First-principles data

CsLi2BiBr6 (space group R-3)
functional: PBEsol+D3(BJ)
remark: doubtful: it includes the strain energy of another functional's geometry
ΔEf: -1.53 eV per atom

Ta2WTiC4 (space group Cmmm)
functional: optB88-vdW
ΔEf: -0.61 eV per atom

ZrRuAl2 (space group F-43m)
functional: SCAN+rVV10
ΔEf: -0.61 eV per atom

TiIrPt2 (space group P4/mmm)
functional: HSE06
remark: doubtful: it includes the strain energy of another functional's geometry
ΔEf: -0.94 eV per atom

Pt3Te5Se (space group R3)
functional: r²SCAN+D3(BJ)
ΔEf: -0.42 eV per atom

ordered SnSe0.5Te0.5 (space group Pmmn)
functional: SCAN
remark: doubtful: it includes the strain energy of another functional's geometry
ΔEf: -0.22 eV per atom

PdB4 (space group R-3m)
functional: MACE-MPA-0 (machine-learned potential)
ΔEf: 0.08 eV per atom

ordered AgAlTe0.5Se1.5 (space group C2)
functional: rSCAN
remark: doubtful: it includes the strain energy of another functional's geometry
ΔEf: -0.66 eV per atom